First-principles data

Formula  System  Theory  Ionisation energy [eV]
MoV2WO10  sheet  PBE  5.66